First-principles data

MgIn3 (#69)
functional: HSE06
computed band-gap energy: 0.00 eV